Simulation summary

Crystal; Space group; System; Theory; Remark; Result
orthorhombic TlVO2F2; Amm2; -; DFT-HSE06; -; calculated energy gap 3.44 eV
hexagonal ThPtSb; P6_3mc; -; DFT-r2SCAN; -; magnetic moment per atom 0.00 Bohr magnetons per atom
monoclinic LuMgF5; C2/c; -; DFT-r2SCAN; -; mean atomic volume 13.6 Å³ per atom
tetragonal La3Lu; I4/mmm; -; DFT-r2SCAN; -; "density ρ 7.01 g/cm3; cohesive energy of the solid 3.99 eV atom⁻¹; DOS at the Fermi level 1.41 per eV per atom"
Na3LiBe2F8; C2/c; -; DFT-r2SCAN; without LO-TO splitting; highest phonon wavenumber at q = 0 (without LO–TO splitting) 982 cm^-1
ZnAlSbTe; Pmn21; -; r²SCAN, static, by perturbation theory; -; "powder-averaged static SHG coefficient 52.59 pm/V; largest zero-frequency second-harmonic coefficient d for co-polarized fields 72.91 pm/V"
brannerite-type magnesium metavanadate; -; -; DFT-HSE06; -; calculated energy gap 4.16 eV
hexagonal KSnAs; P6_3mc; temperature: 600, doping: 20; DFT-r2SCAN; -; p-type S²σ along the best axis normalized to the polycrystalline value 2.18